Simulation summary

## O vacancy near the amorphous SiO2/amorphous InGaZnO4 interface (model 2), z = 0.5 Å into amorphous InGaZnO4, with z = 0 at interface 2
r2SCAN results
remark: one site in one model; shallow levels aren't counted; the defect moves or rebonds away from this site; a lower structure may be missing
charge state stable throughout the band gap of amorphous InGaZnO4: 2 e

## F-decorated O vacancy near the interface of amorphous Al2O3 on amorphous InGaZnO4, z = 5.1 Å into amorphous Al2O3, with z = 0 at interface 1
r2SCAN results
remark: one site in one model; shallow levels aren't counted
charge state stable throughout the band gap of amorphous InGaZnO4: 1 e